At the WC level, Na2ScSbSe4 [P2/m] shows an E_f of -1.12 eV atom⁻¹.
At the DFT-LDA level, a beta-SrHN(010) slab (3.9 Å film) (remark: doubtful: it includes the strain energy of another functional's geometry) shows a γ_surf of 0.77 J/m².
According to r2SCAN meta-GGA, Pb on the Ga site in LaRhGa [P4/nmm] (1 in 8) has a length of lattice vector a of 4.365 Å, a lattice constant c of 7.242 Å, an average distance from the dopant site to its 4 nearest neighbors of 2.791 Å and a ΔV_atom/V_atom of 2.165 %.
At the PET-OMAD-S (machine-learned potential) level, Zr5MoRh4 [P4/mmm] shows an E_f of -0.65 eV atom⁻¹.